When C on O's site next to interstitial F in bixbyite In2O3 [Ia-3] is calculated with PBE0 (remark: C_O–F_i(+3) can rearrange into a lower defect; C_O–F_i(+3) may not be converged; C_O–F_i(+2) can rearrange into a lower defect), the E(2+/3+) - E_VBM is 2.63 eV. We ran r2SCAN with HSE06 band edges on the Bi self-interstitial in orthorhombic BiScO4 [Cmmm, #65] and found that its E_CBM - E(+/2+) is 0.05 eV, its E(0/+) - E_VBM is 1.74 eV and its donor ionization energy (0/+) is 0.01 eV. When the (11-20) surface plane of rhombohedral In3GaO6 [R-3, #148] (In termination above O, from the bulk band edges) is calculated with HSE06, the conduction band minimum below the vacuum level is 3.88 eV. We ran r2SCAN with HSE06 band edges on a S-on-Si antisite in tetragonal silicon disulfide (in the growth environment that most promotes this defect) and found that its formation energy with the Fermi level at midgap is 2.53 eV.